DFT (r2SCAN) gives La4IrIn3 (P4/mmm) a bulk modulus B0 of 55 GPa.
DFT (r2SCAN) gives LuY7O12 (I212121) a bulk modulus B0 of 151 GPa.
DFT (r2SCAN) predicts that Nb5C2 (C2/c) has a bulk modulus B0 of 221 GPa.
r2SCAN+rVV10 predicts that NaLaSe2 (R-3m) has a bulk modulus B0 of 38 GPa.
DFT (r2SCAN) gives Ti6Ir5Zn (C2/m) a bulk modulus B0 of 218 GPa.
r2SCAN+U predicts that K2NaMnF6 (I4/mmm) has a bulk modulus B0 of 50 GPa.
DFT (r2SCAN) predicts that Hf3Zr2P2 (C2/m) has a bulk modulus B0 of 125 GPa.
DFT (r2SCAN) gives Er4YAl15 (R-3m) a bulk modulus B0 of 83 GPa.
DFT (r2SCAN) gives WCrB (Pnma) a bulk modulus B0 of 336 GPa.
DFT (r2SCAN) predicts that Rh2ZnSn4 (R-3m) has a bulk modulus B0 of 91 GPa.
r2SCAN+U+rVV10 gives FeSn2F6 (P-1) a bulk modulus B0 of 30 GPa.
r2SCAN+rVV10 predicts that V(CN2)F (Cmcm) has a bulk modulus B0 of 48 GPa.
DFT (r2SCAN) gives TiTa3Mo4 (P4/mmm) a bulk modulus B0 of 222 GPa.
DFT (r2SCAN) predicts that Cs2Mo3O9(TeO3) (P6_3) has a bulk modulus B0 of 48 GPa.
DFT (r2SCAN) predicts that BaAg5 (P6/mmm) has a bulk modulus B0 of 62 GPa.
DFT (r2SCAN) predicts that BaPt2P3 (P2_1/c) has a bulk modulus B0 of 96 GPa.
DFT (r2SCAN) predicts that TiMnSb (P4/nmm) has a bulk modulus B0 of 87 GPa.
r2SCAN+U gives kotoite-type Co3(BO3)2 a bulk modulus B0 of 154 GPa.
DFT (r2SCAN) predicts that fcc Pb has a bulk modulus B0 of 44 GPa. In experiments on it, the bulk modulus is 41 GPa.
DFT (r2SCAN) predicts that Ru2VIn (P4/mmm) has a bulk modulus B0 of 217 GPa.
r2SCAN+rVV10 gives CH5PO3N2 (P-1) a bulk modulus B0 of 26 GPa.
DFT (r2SCAN) predicts that Gd2W4O15 (P2_1/c) has a bulk modulus B0 of 48 GPa.
DFT (r2SCAN) predicts that SrIr2GeSi (I4mm) has a bulk modulus B0 of 109 GPa.
DFT (r2SCAN) predicts that ScOs2 (P63/mmc) has a bulk modulus B0 of 252 GPa.